First-principles data

| Compound | Space group | Case | Theory | Remark | Result |
|---|---|---|---|---|---|
| amorphous gallium zinc oxide with an atomic Ga:Zn ratio of 2:1 | - | O atom (bonded to 2 Ga and 2 Zn; 3.76 Å from the defect) at an O vacancy (charge +2; the missing O was bonded to 3 Ga; nearest metals Ga at 1.7 Å, Ga at 1.9 Å, Ga at 2.5 Å, Ga at 3.3 Å and Zn at 3.3 Å) | HSE06 on r²SCAN geometries | such values missed their lab check; a learned potential made the glass; includes a lasting rearrangement of the glass | C_Q(¹⁷O) -3.86 MHz |
| amorphous InGaZnO_x (In/Ga/Zn molar ratio 1/2/1) | - | O atom (bonded to 1 In, 2 Ga and 1 Zn; 3.74 Å from the defect) at an O vacancy holding one H (charge +1; as H on metal; the missing O was bonded to 1 In and 2 Zn; nearest metals Zn at 1.9 Å, In at 1.9 Å, Zn at 1.9 Å, Ga at 3.5 Å and Ga at 3.7 Å) | r2SCAN | not checked against measurements; a learned potential made the glass; includes a lasting rearrangement of the glass; without the cell's charged background, about 0.2 eV higher per unit of positive charge; with the core hole its sign may differ | ΔEB(O 1s, initial state) with respect to the pristine-film O average 0.59 eV; initial-state chemical shift of the O 1s XPS binding energy from the same atom's defect-free value 0.01 eV |
| amorphous In-Ga-Zn oxide (In:Ga:Zn = 2:1:3) | - | O atom (bonded to 2 In and 2 Zn; 2.67 Å from the defect) at interstitial H (charge +1; as a hydroxyl; nearest metals Zn at 2.4 Å, Zn at 2.4 Å, In at 2.5 Å, In at 2.6 Å and In at 2.7 Å) | r2SCAN | not checked against measurements; a learned potential made the glass; without the cell's charged background, about 0.2 eV higher per unit of positive charge; with the core hole its sign may differ | ΔEB(O 1s, initial state) with respect to the pristine-film O average 0.06 eV; initial-state chemical shift of the O 1s XPS binding energy from the same atom's defect-free value 0.04 eV |
| amorphous InGaZnO_x (In/Ga/Zn molar ratio 1/1/4) | - | O atom (bonded to 1 In, 1 Ga and 1 Zn at 1.81 to 2.20 Å), pristine, quenched model 5 | r²SCAN with semicore states | such values missed their lab check; a learned potential made the glass | C_Q(¹⁷O) 4.11 MHz |
| anatase TiO2(001) hydroxylated to 4.7 terminal OH groups/nm² | - | surface O atom (bonded to Ti; accepting an H bond from N, accepting an H bond from O; 0.2 Å below the adsorbate-free surface's top heavy atom) beside reacted NEt3 (turned into C6H16N (with H from the slab, with no bond to the surface)), θ = 0.78 nm⁻² | PBEsol ΔSCF on r²SCAN+rVV10 geometries | the real surface's full reconstruction is left out; other products may be lower | EB(O 1s) (adsorbate-free surface E_vac = 0, calibrated to one experimental line) 535.36 eV; O 1s CLS relative to the substrate component -0.33 eV |
| CdI2-type HfS2 | - | K at an interstitial site (K_i) | HSE06 + a hydrogenic model with r²SCAN's band mass | a lower state may be missing; this method missed its lab check | (0/+) level relative to the valence band maximum 1.84 eV; (0/+) level's depth below the conduction band minimum 0.02 eV |
| polar o-phase HfO2 (Pca2_1) doped with Ca on 3.12% of cation sites, with 1.56% of the O sites vacant for charge compensation and a further 3.12% vacant uncompensated | - | unstressed, one Hf31CaO61 SQS, uniform polarization inversion, polar → tetragonal → reversed polar | LDA | not checked against measurements; probably an upper bound | ΔEsw (switching barrier) 62.6 meV per formula unit |
| gaseous ScPhCl2⁻ | - | doublet, rearranged, anion of: dichloro(phenyl)scandium | ωB97X-D3(BJ) | - | zero-point vibrational energy 2.490 eV |
| alpha-quartz GeO2 | P3121 | Mg on Ge's site, net spin 4 μB at charge +2 and 3 μB at charge +1, in a metastable form at charge +2 and +1 | DD-r²SCAN | the same atoms are lower as another defect; such barriers missed their lab check, and real ones can be far lower | classical h⁺ capture barrier (CCD curve crossing, q_initial = +1) 0.07 eV; Marcus hole-capture barrier, q = +1 0.05 eV |
| hexagonal Si2Ta | P6_222 | V_Ta–C complex, C in 4-fold Si coordination | r2SCAN | - | QTAIM atomic charge q(C) -2.55 e; C Bader volume 14.2 Å³ |
| additional H atom in a-Ta75Si25 | - | saddle point that sets the percolation threshold energy in one cell, nearby Ta at 1.85, 1.89 and 1.91 Å | r2SCAN | a learned potential made the glass | Bader charge QB of hydrogen -0.64 e; approximate partial molar volume of hydrogen (per atom) 2.7 Å³; Δr_max over all host atoms (found for Ta) 0.17 angstrom |
| Al diffusion along the coincident-site Rh(111)/SiO2(0001) heterointerface (O-terminated α-quartz SiO2) | - | 13:4 coincidence cell, rotation angle 13.9°, SiO2 strained by -1.5% and -1.5% | r2SCAN | this method missed its lab check; an idealized interface; metastable, as the host can rebuild around the defect | migration activation energy Em of interstitial(cy) Al parallel to [-101] 1.77 eV; migration activation energy Em of interstitial(cy) Al parallel to [1-21] 1.77 eV |
| F-doped amorphous In-Ga-O (one F_O, In:Ga = 1:1) | - | O site originally coordinated by Ga (1.83 Å) and two In (2.09 and 2.10 Å) | HSE06 | a learned potential made the glass; not checked against measurements; one site in one model; one of its charges may have a lower form; the ion has left its site, so it's more like an interstitial near a neutral vacancy; includes a lasting rearrangement of the glass | (-/+) level's depth below the conduction band minimum -0.85 eV |
| rutile GeO2:Ti (P42/mnm) with Ti_Ge on 6.25% of Ge sites, 2.2×10²¹ cm⁻³ | - | periodically doped with neutral impurities, r2SCAN cell parameters from before doping, excluding SOC | HSE06 on r²SCAN geometries | not checked against measurements | average energy of the second-lowest Ti d state in the conduction band above the valence-band edge 4.72 eV; minimum energy of the second-lowest Ti d band within the conduction band, measured from the valence-band edge 4.60 eV; top of the second-lowest Ti d-derived conduction-band level, measured from the valence band maximum 4.83 eV; occupation of the second-lowest Ti d level in the conduction band 0.0 %; Ti character of the second-lowest Ti d resonance in the conduction band 84 % |
| Si-terminated ZrSi2(021) surface with one Si atom at 5.6 Å depth replaced by Sn | - | axis convention c < a < b | rev-vdW-DF2 | this method missed its lab check on pure metals | E_f(Sn_Si) with μ_Sn from solid α-Sn and μ_Si from solid Si 1.27 eV |
| diamond (C) | - | substitutional Ru dopant (RuC), charge +1, spin 1/2, about D2d symmetry, nucleus: C with 4 C at 1.53 to 1.55 Å, 3.92 Å from the atom with the most spin, mean of 4 alike | PBEsol on HSE06 geometries | another electronic state than HSE06's; not a gapped ground state in this method | A_iso(¹³C) 1.91 MHz; ¹³C anisotropic hyperfine parameter b (A∥ = a + 2b) 0.43 MHz; spin-up minus spin-down electron count in the atom's Voronoi cell 0.006 electrons |
| Al- and Ta-codoped o-Hf0.5Zr0.5O2 (Pca2₁), Al at 6.25% and Ta at 6.25% of the cation sublattice | - | -2% biaxial strain relative to the polar phase's (001) plane, lowest-energy orientation for this phase, one Hf14Zr14Al2Ta2O64 SQS cell | r²SCAN+rVV10 | - | Ta effective coordination number 6.5; average bond length lav of Ta 2.035 angstrom; O effective coordination number 3.3; average bond length lav of O 2.111 angstrom |
| amorphous InGaZnO_x (In/Ga/Zn molar ratio 2/3/1) | - | Ga atom (bonded to 5 O; to 6 O without the defect; 3.97 Å from the defect) at an O vacancy (charge +2; the missing O was bonded to 3 In and 1 Ga; nearest metals In at 2.4 Å, In at 2.4 Å, In at 2.5 Å, Ga at 2.6 Å and Ga at 2.6 Å) | HSE06 on r²SCAN geometries | such values missed their lab check; a learned potential made the glass; includes a lasting rearrangement of the glass | ⁷¹Ga NMR quadrupolar coupling parameter C_Q 13.7 MHz |
| a-InGaZnO4 (low density, 4.75 g/cc) | - | Zn atom (bonded to 4 O; 3.77 Å from the defect) at an O vacancy holding one H (charge -1; as H on metal; the missing O was bonded to 3 In; nearest metals In at 1.7 Å, In at 1.7 Å, In at 2.2 Å, Zn at 3.1 Å and Zn at 3.3 Å) | HSE06 on r²SCAN geometries | such values missed their lab check; a learned potential made the glass; it may ionize in a larger cell; metals trap two of the electrons, and in HSE06 such forms are almost never as stable as charge +1 | nuclear quadrupole coupling constant C_Q of ⁶⁷Zn 32.2 MHz |
| orthorhombic Ni2Si | Pnma | Co2Si-type phase, lattice parameters b < a < c, shear deformation in the (010)[001] system with relaxation of the other stresses | r2SCAN | - | small-strain shear modulus 66 GPa |
| product complex of the gas-phase ligand exchange Rh(acac)(cod) + SiH3N(CH3)2 → Rh(N(CH3)2)(cod) + SiH3OC(CH3)(CHC(CH3)(O)) | - | singlet; acac: acetylacetonate, cod: 1,5-cyclooctadiene | ωB97M-V//ωB97X-D3(BJ) | not checked against measurements | ΔH_298 with respect to the isolated reactants -30.9 kJ/mol |
| the gas-phase reaction Cr(CO)5(NMe3) → Cr(CO)4(NMe3) + CO | - | - | a collision-limit estimate on PBE0-D3(BJ) | not checked against measurements | log10(k∞,max/s⁻¹) at 200 °C 1.2; log10(k∞,max/s⁻¹) at 300 °C 4.1; log10(k∞,max/s⁻¹) at 400 °C 6.2 |
| gas-phase reaction RhI3 → RhI2 + I | - | - | a collision-limit estimate on CCSD(T)//PBE0-D3(BJ) | not checked against measurements; a ground state's spin is unsure; a large T1 diagnostic; the program warned about an electronic state | log10(k∞,max/s⁻¹) at 200 °C -4.2; log10(k∞,max/s⁻¹) at 300 °C -0.6; log10(k∞,max/s⁻¹) at 400 °C 1.9 |
| α-cristobalite SiO2(101) with a single-silanol density of 4.9 nm⁻² | - | band of the symmetric Hf-N stretch of N bonded to two C and Hf (mixed with the rock of CH3 bonded to N; symmetric N-C stretch of CH3 bonded to N; one mode per cell) at the reacting site after the step Mg-O-H* + Hf(NMe2)4 → Mg-O-Hf(NMe2)3* + HNMe2 (earlier: MgCp2 binds at O-H and loses Cp as CpH, then H2O replaces the grafted group's Cp with OH, releasing CpH), cell area 1.6 nm² | r²SCAN+rVV10 | the product may have lower forms | ⟨d⟩ of the stretching bonds 2.038 angstrom; k∥ (Cartesian, interatomic, along the bond) 18.6 eV/Å²; contribution of the assigned motion to the band 44 % |
| a shorted capacitor of wurtzite Al0.86Sc0.14N (0001) between N-ended WN(0001) electrodes | - | 8 cation planes thick, ordered alloy with zigzag chains of the rarer cation, NiAs-type WN strained to fit the film, abrupt single-domain model | RPBE on r²SCAN+rVV10 geometries | the same calculation in HSE06 missed its lab check; an electrode reconstructed | electron barrier height for polarization directed away from the interface 2.73 eV; EC − EF at the interface that the polarisation points towards 3.01 eV; φBp at the interface where P points from the electrode into the film 0.82 eV; hole barrier Φh at the interface with positive bound polarization charge 0.54 eV |
| initially adsorbate-free Mo(100) slab with N added at an areal density of 10.1 nm⁻² | - | recoil ejection of Mo from the surface, kick along the outward normal to Mo, 9 Mo-Mo and 4 Mo-N bonds to the surface, 0.25 Å below the highest atom, 0.79 nm² cell at 0 K, one trajectory at 7.634 eV recoil | r²SCAN molecular dynamics | - | potential energy change at 176.58 fs 6.66 eV; potential energy change at 227.11 fs 6.90 eV |
| hexagonal CW | P-6m2 | vacancy-mediated Sn diffusion, C-site substitutional–vacancy pair, vacancy also on the C site | PBEsol on r²SCAN geometries | not checked against measurements | binding energy of the solute–vacancy pair (positive values mean binding) 0.39 eV |
| layered hexagonal AlN co-doped with 25 cat% Ca and 25 cat% Sn, held flat | - | unstressed, disorder represented by a single Al24Ca12Sn12N48 quasirandom cell | PBEsol | not checked against measurements | relative energy with respect to the wurtzite phase 172.3 meV per formula unit |
| fragmentation SiH3N(CH3)2(a) → N(CH3)2(a) + SiH3(a) on (210)-oriented HfSi with silicon termination (axis convention b < c < a) | - | - | r²SCAN+rVV10//rev-vdW-DF2 | not checked against measurements | energy of reaction with all species adsorbed separately 0.20 eV |
| H_i near the HfO2/GaAs(110) interface | - | 1.7 Å into the amorphous HfO2 from interface 2, the lower (110) face of GaAs against HfO2, bonded to 1 O at charge +1, bonded to 1 Ga + 1 Hf at charge -1 | r2SCAN | one site in one model; one charge is only metastable; the H stays a proton, with its electrons on the stack's own atoms; the same calculation in HSE06 missed its lab check | +1/0 CTL relative to the GaAs VBM 1.24 eV |
| 2-atom Mg cluster on TiN(111) capped by 1 ML NH occupying the N sites of the following layer | - | without surface reaction | PBEsol | the same calculation in r2SCAN+rVV10 missed its lab check; an idealized termination | E(heaped or upright) − E(flat-lying) 1.21 eV |
| amorphous indium zinc oxide with an atomic In:Zn ratio of 1:3 | - | O atom (bonded to 1 In and 3 Zn; 3.42 Å from the defect) at an O vacancy holding one H (charge -1; as H on metal; the missing O was bonded to 1 In and 3 Zn; nearest metals In at 1.5 Å, Zn at 1.8 Å, Zn at 1.9 Å, Zn at 2.2 Å and In at 3.3 Å) | r2SCAN | such values missed their lab check; a learned potential made the glass; it may ionize in a larger cell; metals trap two of the electrons, and in HSE06 such forms are almost never as stable as charge +1 | C_Q(¹⁷O) 1.51 MHz; quadrupolar asymmetry parameter ηQ 0.78 |